Computed values

1. Ni at the Σ7 (0001) twist grain boundary in hcp Ru, lowest-energy site, one solute atom per 1.33 nm²: r²SCAN distance between the nickel solute and its closest ruthenium neighbor 2.46 Å, q_Bader of the Ni solute 0.00 e, site volume of the Ni solute from Voronoi tessellation 13.9 Å³
2. interstitial H near the interface of Al2O3 on 4H-SiC(0001), 0.2 Å into the amorphous Al2O3 from interface 2, the C face, (000-1), of 4H-SiC against Al2O3, bonded to 1 C at charge +1, bonded to 1 C at charge -1, Fermi level at the VBM of 4H-SiC, against H2 molecules: HSE (remark: one site in one model; includes a wider rearrangement of the stack; not converged with the cell's size; not checked against measurements) E_form(q = +1) -1.70 eV, E_form(q = -1) -0.55 eV
3. α-cristobalite SiO2(101) surface with 4.9 single silanol groups per nm², band of the Si-O stretch of OH bonded to Si (mixed with the motion of the slab's own bonds; bend of OH bonded to Si; the higher in wavenumber of 2 such; 6 modes per cell) at the reacting site after the step O-H* + MoOCl4 → O-MoOCl3* + HCl, 1.6 nm² per periodic cell: rev-vdW-DF2 (remark: the product may have lower forms) d_avg of the bonds involved in the stretching mode 1.635 Å
4. Nb (Im-3m), substitutional potassium dopant: RPBE on r²SCAN geometries (remark: not checked against measurements) solution energy of K relative to bulk K 5.50 eV
5. cubic Y2O3 (Ia-3), Hf on Y's site next to interstitial H, charge -1, spin 1/2, on the Y site with 6 O at a mean 2.28 Å, about C1 symmetry, nucleus: Y with 6 O at 2.23 to 2.45 Å, with the most spin: HSE spin-up minus spin-down electron count in the atom's Voronoi cell 0.168 electrons, Ns↑ − Ns↓ in the atom's PAW sphere 0.008 electrons, p-projected spin magnetization within the atom's PAW sphere 0.028 electrons, atomic d spin population ρd (PAW sphere) 0.072 electrons, atomic f spin population ρf (PAW sphere) 0.005 electrons
6. amorphous In-Ga-Zn oxide (In:Ga:Zn = 2:3:1), O atom (bonded to 1 In, 1 Ga and 1 Zn; 2.77 Å from the defect) at an O vacancy holding two H (charge 0; as two H on metals; the missing O was bonded to 1 In and 2 Ga; nearest metals Ga at 2.0 Å, In at 2.1 Å, Ga at 2.5 Å, In at 3.0 Å and Ga at 3.4 Å): HSE06 on r²SCAN geometries (remark: such values missed their lab check; a learned potential made the glass) ¹⁷O C_Q 3.40 MHz
7. amorphous form of Ga2O3, Ga atom (bonded to 5 O at 1.89 to 1.96 Å), quenched structure 8, no defects: r²SCAN (remark: such values missed their lab check; a learned potential made the glass) C_Q(⁷¹Ga) -17.5 MHz, ηQ 0.12
8. Ge(111) surface whose outermost atoms are each bonded to one terminal H, ordered monolayer of the alkyne C14H26 (Ge-H* + R-C≡CH → Ge-CH=CHR*, R = dodecyl), 1-molecule cell, 3.61 molecules/nm²: rev-vdW-DF2 (remark: this kind of calculation missed its lab check) SAM thickness (uncoated surface's top atom to molecules' top atom, H atoms excluded) 12.2 Å
9. amorphous Ga-Zn-O with Ga:Zn = 1:5, Zn atom (neighbours O at 1.89, 1.94 and 2.07 Å; H at 1.66 Å; nearest metal Zn at 2.73 Å; 1.66 Å from the defect) at an O vacancy holding one H (charge +1; as H on metal; the missing O was bonded to 4 Zn; nearest metals Zn at 1.9 Å, Zn at 2.0 Å, Zn at 2.0 Å, Zn at 2.4 Å and Zn at 3.1 Å): r²SCAN ΔSCF (remark: not checked against measurements; a learned potential made the glass; without the cell's charged background, about 0.2 eV higher per unit of positive charge) Zn 2p XPS binding energy shift vs. the mean over Zn atoms in the defect-free film 0.35 eV
10. 4H-SiC (P63mc), cobalt interstitial, polytype 4H, +1 charge state, 2 unpaired electrons: r²SCAN Co–C interatomic distance (3 closest C neighbours) 2.11 Å, Co–C bond-stretching force constant (3 nearest C neighbours) 6.6 eV/Å², Co–Si interatomic distance (3 closest Si neighbours) 2.13 Å, Co–Si bond-stretching force constant (3 nearest Si neighbours) 11.6 eV/Å², distance from Co to each of its 4th through 6th closest C neighbors 2.30 Å, radial spring constant between cobalt and the 4th to 6th closest carbon atoms 1.6 eV/Å²
11. rutile (TiO2), vanadium replacing titanium, charge 0, spin 1/2, about C2v symmetry, nucleus: Ti with 6 O at 1.94 to 1.98 Å, 3.58 Å from the atom with the most spin, mean of 4 alike: PBEsol on HSE06 geometries (remark: its structure isn't quite that of the measured centre) spin-up minus spin-down electron count in the atom's Voronoi cell 0.015 electrons
12. amorphous In-Ga-Zn-O (In:Ga:Zn = 2:1:1), O atom (neighbours Ga at 1.82 Å (which has 4 O), In at 2.10 Å (5 O), In at 2.17 Å (6 O)), quenched sample no. 5, free of defects, convolved with a 1 eV broadening function, energies calibrated on the observed peak of ZnO: LAK with a full core hole on r²SCAN geometries (remark: not checked against measurements; a learned potential made the glass) O K-edge XAS peak cross-section (1st of 2 peaks) 1.26 Mb, σ_peak (O K-edge, 2nd of 2 peaks) 0.82 Mb
13. clean Mo(110), surface Mo atom (bonded to 10 Mo, and to F of the adsorbate; level with the adsorbate-free surface's top heavy atom; one of 2 alike) beside intact adsorbed CF3, adsorbate coverage of 0.89 per nm²: PBEsol ΔSCF on r²SCAN+rVV10 geometries (remark: its lab check passed, but had no case like this) binding energy of the Mo 3d5/2 photoemission line (zero at the Fermi level, calibrated using one measured line) 227.80 eV, Mo 3d5/2 binding energy shift relative to the substrate peak -0.10 eV
14. clean Ta(110), surface Ta atom (bonded to 10 Ta, and to W and 2 Cl of the adsorbate; level with the adsorbate-free surface's top heavy atom) beside the adsorbed product of the step WCl4* → WCl3* + Cl* (earlier: WCl5 dissociates at its bond to Cl), adsorbate coverage of 0.81 per nm²: r²SCAN ΔSCF on r²SCAN+rVV10 geometries (remark: its lab check passed, but had no case like this; the product may have lower forms) binding energy of the Ta 4f7/2 photoemission line (zero at the Fermi level, calibrated using one measured line) 22.12 eV, Ta 4f7/2 binding energy shift relative to the substrate peak 0.56 eV, Ta 4f7/2 XPS shift due to initial-state effects, measured from the substrate's own peak 0.51 eV, Ta 4f7/2 final-state shift vs. the substrate line 0.05 eV
15. bixbyite In2O3 (Ia-3), magnesium–germanium complex (Mg(In)–Ge(In)), charge +1, spin 1/2, on the In site with 6 O at a mean 2.18 Å and the In site with 6 O at a mean 2.19 Å, about C1 symmetry, nucleus: Mg with 6 O at 2.09 to 2.28 Å, part of the defect, 2.12 Å from the atom with the most spin: HSE (remark: a lower, rearranged state exists) ²⁵Mg nuclear quadrupole coupling constant 5.88 MHz, quadrupolar asymmetry parameter ηQ 0.89, spin-up minus spin-down electron count in the atom's Voronoi cell -0.008 electrons, Ns↑ − Ns↓ in the atom's PAW sphere -0.002 electrons, p-projected spin magnetization within the atom's PAW sphere -0.001 electrons, atomic d spin population ρd (PAW sphere) -0.001 electrons
16. Ti2AlN (P63/mmc), Mn+1AXn (MAX) phase, pulled along [10-10], remaining stress components fully relaxed: RPBE (remark: the same calculation in r2SCAN missed its lab check) ideal tensile strength (first maximum of the true stress) 22.0 GPa